Computed values

According to PBE+D3(BJ), Y$_2$S$_2$Se in No. 164 (remark: without LO-TO splitting) has an ω$_{max}$(Γ) of 303 cm-1. According to PET-MAD-S 1.6 (machine-learned potential), NbVWO$_8$ in No. 8 has an average volume per atom of 13.4 Å³/atom.